| Crystal | Symmetry | Method | Centre of the most intense infrared absorption band [1/cm] | Integrated intensity of the strongest infrared absorption band [km/mol] | Infrared intensity sum [km/mol] | Highest polar LO phonon frequency [1/cm] |
|---|---|---|---|---|---|---|
| trigonal MgHgSe2 | No. 156 | r2SCAN+rVV10 and r2SCAN | 276 | 351 | 974 | 308 |
| Ca5MnSe6 | C2/m | r2SCAN+rVV10 and HSE06 | 201 | 750 | 3641 | 274 |
| Ba3(BO3)As | P63/mmc | r²SCAN | 1197 | 3608 | 5905 | 1240 |
| tetragonal Ba4In2Te2Se5 | No. 127 | r2SCAN+rVV10 and r2SCAN | 98 | 386 | 2417 | 239 |
| tetragonal MnGa2Se4 | No. 121 | r2SCAN and PBEsol+U | 216 | 673 | 1359 | 289 |
| orthorhombic BaLu2O4 | No. 62 | r²SCAN | 253 | 1899 | 5412 | 578 |
| monoclinic DySCl | No. 14 | r²SCAN | 238 | 258 | 982 | 352 |
| orthorhombic LaAuOTe | No. 67 | r²SCAN | 403 | 1139 | 2941 | 496 |
| triclinic Co3Cr4(PO4)6 | No. 2 | r2SCAN+U and HSE06 | 908 | 5943 | 32956 | 1273 |
| trigonal Y6Al2SiS14 | No. 143 | r²SCAN | 203 | 2031 | 12834 | 551 |
| monoclinic La2ScGaO6 | No. 14 | r²SCAN | 270 | 1172 | 9993 | 655 |
| rhombohedral BiMg2AlO6 | No. 146 | r²SCAN | 484 | 1654 | 7348 | 704 |
| trigonal MgAs2O6 | No. 162 | r²SCAN | 552 | 2512 | 6066 | 793 |
| loellingite FeAs2 | - | r²SCAN | 240 | 1126 | 2501 | 371 |
| trigonal ZnGaAlF6 | No. 149 | r²SCAN | 566 | 817 | 2680 | 645 |
| A-site-ordered perovskite GdCu3Fe4O12 | - | r2SCAN+U and HSE06 | 492 | 11588 | 19357 | 653 |
| orthorhombic GeSe | - | r2SCAN+rVV10 and r2SCAN | 164 | 226 | 550 | 231 |
| tetragonal Ca5TeSe4 | No. 87 | r2SCAN+rVV10 and r2SCAN | 180 | 965 | 2941 | 270 |
| PtScF6 | P-1 | r2SCAN and HSE06 | 462 | 1151 | 3508 | 667 |
| hexagonal SrBe3O4 | No. 190 | r²SCAN | 1004 | 1316 | 5833 | 1109 |
| orthorhombic LaCrGeO5 | No. 55 | r2SCAN+U and HSE06 | 483 | 1304 | 6342 | 810 |
| rhombohedral Sc6SeO12 | No. 148 | r²SCAN | 451 | 5848 | 19721 | 747 |
| tetragonal BiGaO2S | No. 99 | r²SCAN | 305 | 1989 | 4592 | 524 |
| MgMnF4 | P21/c | r2SCAN+U and HSE06 | 294 | 229 | 1568 | 586 |